Calculations on a C atom (in CHO2; bonded to H and 2 O) of reacted HCOOH (split into CHO2 (on Hf) and H (on O)) on a-HfO2 (6.7 OH/nm²) (surface concentration Γ = 0.84 nm⁻²) with PBEsol ΔSCF on r2SCAN+rVV10 geometries (remark: not checked against measurements; one small patch, and a learned potential made the glass; other products may be lower; less sure, as electrons probably drifted into a level that the hole pulls down) yield a ΔBE(C 1s) vs. C bonded to H and 2 O in HCOOH(g) of -2.85 eV.

Calculations on a C atom (bonded to N and 2 C; C-N 1.37 Å, C-C 1.41 to 1.45 Å) of intact adsorbed benzotriazole on pristine RuAl(110) (surface concentration Γ = 1.00 nm⁻²) with PBEsol ΔSCF on r2SCAN+rVV10 geometries (remark: not checked against measurements) yield a core-level C 1s binding-energy shift (relative to C bonded to N and 2 C in gaseous benzotriazole, 1.38, 1.40 and 1.41 Å from its heavy neighbours, after adding the adsorbate-free surface's work function) of -1.40 eV.

Calculations on a C atom (bonded to 3 H and N; C-N 1.46 Å) of intact adsorbed Mo(NMe2)4 on amorphous Al2O3 with 7.2 OH per nm² (coverage 0.90 per nm²) with r2SCAN ΔSCF on r2SCAN+rVV10 geometries (remark: not checked against measurements; one small patch, and a learned potential made the glass; the surface is metastable, as it has a lower form; at best metastable, as a reacted form is lower) yield a core-level C 1s binding-energy shift (relative to C bonded to 3 H and N in gaseous Mo(NMe2)4) of -0.48 eV, an initial-state part of the C 1s shift (relative to C bonded to 3 H and N in gaseous Mo(NMe2)4) of 0.42 eV and a final-state (screening) part of the C 1s shift (relative to C bonded to 3 H and N in gaseous Mo(NMe2)4) of -0.90 eV.

With r2SCAN ΔSCF on r2SCAN+rVV10 geometries, we obtain for a C atom (bonded to 3 H and C) of intact adsorbed EtCOOH on Mo(110) with one threefold-site O atom per two top-layer Mo atoms (2×1 periodicity) (surface concentration Γ = 0.89 nm⁻²) (remark: not checked against measurements) a C 1s CLS (reference: C bonded to 3 H and C in gas-phase C2H5CO2H, work function φ of the adsorbate-free surface added) of -0.55 eV, an initial-state part of the C 1s shift (relative to C bonded to 3 H and C in gaseous EtCOOH, after adding the adsorbate-free surface's work function) of 1.37 eV and a final-state (screening) part of the C 1s shift (relative to C bonded to 3 H and C in gaseous EtCOOH, after adding the adsorbate-free surface's work function) of -1.92 eV.

With PBEsol ΔSCF on r2SCAN+rVV10 geometries, we obtain for a C atom (bonded to 3 H and Si; C-Si 1.85 Å) of intact adsorbed SiMe3(NHSiMe3) on bare a-InGaZnO4 surface (surface concentration Γ = 0.86 nm⁻²) (remark: not checked against measurements; one small patch, and a learned potential made the glass; a bond of the surface opens) a core-level C 1s binding-energy shift (relative to C bonded to 3 H and Si in gaseous SiMe3(NHSiMe3)) of -0.31 eV.

Calculations on a B-on-C substitution in 4H-SiC (4H polytype, charge -1, on the C site with 4 Si at 1.89 Å, atom: C with 4 Si at 1.86 to 1.90 Å, 3.1 Å from the defect) with HSE06 ΔSCF on r2SCAN geometries (remark: such values missed their lab check) yield a C 1s BE shift referenced to the same crystallographic site in the pristine host of -0.51 eV and a C 1s XPS chemical shift vs. the mean of all carbon sites in the defect-free crystal of -0.49 eV.

Calculations on a C atom (in C6H6N; bonded to H and 2 C; one of 5 alike) of the adsorbed product of the step OH* + aniline → NHPh* + H2O on a-SiO2 (4.1 OH/nm²) (surface concentration Γ = 0.69 nm⁻²) with r2SCAN ΔSCF on r2SCAN+rVV10 geometries (remark: not checked against measurements; one small patch, and a learned potential made the glass; the surface is metastable, as it has a lower form; the product may have lower forms) yield a core-level C 1s binding-energy shift (relative to C bonded to H and 2 C in gaseous aniline, 1.39 and 1.40 Å from its heavy neighbours) of 0.11 eV, an initial-state part of the C 1s shift (relative to C bonded to H and 2 C in gaseous aniline, 1.39 and 1.40 Å from its heavy neighbours) of 0.77 eV and a final-state (screening) part of the C 1s shift (relative to C bonded to H and 2 C in gaseous aniline, 1.39 and 1.40 Å from its heavy neighbours) of -0.66 eV.

With r2SCAN ΔSCF on r2SCAN+rVV10 geometries, we obtain for a C atom (bonded to O and 2 C, and to Si of the surface) of intact adsorbed acetone on pristine NiSi(010) in the Pnma setting with b as the smallest lattice parameter (surface concentration Γ = 0.89 nm⁻²) (remark: not checked against measurements; the thin slab distorts; the surface is metastable, as it has a lower form) a core-level C 1s binding-energy shift (relative to C bonded to O and 2 C in gaseous acetone, after adding the adsorbate-free surface's work function) of -3.63 eV, an initial-state part of the C 1s shift (relative to C bonded to O and 2 C in gaseous acetone, after adding the adsorbate-free surface's work function) of -0.17 eV and a final-state (screening) part of the C 1s shift (relative to C bonded to O and 2 C in gaseous acetone, after adding the adsorbate-free surface's work function) of -3.46 eV.